Calculated properties

Q: What does DFT-r2SCAN give for Ba3MoSe6 (C2/m)?
A: The reflectance R at λ = 589 nm is 23.00 %, the index of refraction at 589 nm is 1.966, the absorption index k at 589 nm is 1.190, the index of refraction at 193 nm is 1.721 and the absorption index k at 193 nm is 1.539.

Q: What does HSE06+BSE give for F3SrTl (Pm-3m) (lattice parameters set to TlYbF3 values)?
A: The reflectance R at λ = 589 nm is 9.442 % and the index of refraction at 589 nm is 1.887.

Task: estimate the DFT-PBEsol result for CuIn2NaSe4 (Ama2).
Answer: reflectance R at λ = 589 nm 25.55 %, index of refraction at 589 nm 2.933, absorption index k at 589 nm 0.537, index of refraction at 193 nm 1.918 and absorption index k at 193 nm 1.935

Q: What does DFT-r2SCAN give for Mn4CoAl5 (P4/mmm) (+0.5% biaxial strain in the (001) plane)?
A: The reflectance R at λ = 589 nm is 48.51 %, the index of refraction at 589 nm is 2.636, the absorption index k at 589 nm is 2.694, the index of refraction at 193 nm is 2.025 and the absorption index k at 193 nm is 2.341.

Q: What does r2SCAN+rVV10 give for B3InN2P2 (Pmm2) (biaxial ε∥ = -3%, (010) plane)?
A: The reflectance R at λ = 589 nm is 30.98 %, the index of refraction at 589 nm is 3.070, the absorption index k at 589 nm is 1.108, the index of refraction at 193 nm is 1.987 and the absorption index k at 193 nm is 0.885.

Q: What does MS1 give for Cu2HgS4Sn (I-42m)?
A: The reflectance R at λ = 589 nm is 25.88 %, the index of refraction at 589 nm is 2.711, the absorption index k at 589 nm is 0.927, the index of refraction at 193 nm is 2.153 and the absorption index k at 193 nm is 1.528.

Task: estimate the DFT-r2SCAN result for Zr2MoSi2 (P4/mbm).
Answer: reflectance R at λ = 589 nm 52.62 %, index of refraction at 589 nm 3.700, absorption index k at 589 nm 3.025, index of refraction at 193 nm 2.336 and absorption index k at 193 nm 2.169

Task: estimate the DFT-PBEsol result for In3AlP2Sb2 (P3m1) (-0.5% biaxial strain in the (10-10) plane).
Answer: reflectance R at λ = 589 nm 40.55 %, index of refraction at 589 nm 4.320, absorption index k at 589 nm 0.875, index of refraction at 193 nm 0.904 and absorption index k at 193 nm 2.344

Q: What does DFT-r2SCAN give for ZrNi2P2 (I4/mmm)?
A: The reflectance R at λ = 589 nm is 52.22 %, the index of refraction at 589 nm is 3.062, the absorption index k at 589 nm is 3.022, the index of refraction at 193 nm is 2.147 and the absorption index k at 193 nm is 2.318.

Task: estimate the DFT-PBEsol result for NbCrMo6 (P4/mmm).
Answer: reflectance R at λ = 589 nm 66.43 %, index of refraction at 589 nm 3.994, absorption index k at 589 nm 4.759, index of refraction at 193 nm 0.854 and absorption index k at 193 nm 3.132

Q: What does r2SCAN+D3(BJ) give for F6NO2Pt (Cmmm) (under 6 GPa)?
A: The reflectance R at λ = 589 nm is 14.46 %, the index of refraction at 589 nm is 2.121, the absorption index k at 589 nm is 0.422, the index of refraction at 193 nm is 2.238 and the absorption index k at 193 nm is 0.745.

Q: What does SG4 give for BiNiRhSbSr (P4/nmm)?
A: The reflectance R at λ = 589 nm is 40.12 %, the index of refraction at 589 nm is 2.382, the absorption index k at 589 nm is 2.115, the index of refraction at 193 nm is 1.454 and the absorption index k at 193 nm is 2.026.